Simulation summary

With optB86b-vdW, we obtain for a parallel bilayer of H-WTe2 on PtS2 in AbC CaC stacking (site letters run upward, cations lowercase and anions uppercase, layers constrained to equal in-plane lattice constants) (remark: not checked against measurements; sensitive to the choice of valence shells) an energy relative to AbC AbA stacking of 81.79 meV per unit cell and a vertical separation between the closest atomic planes of neighboring layers of 3.845 Å.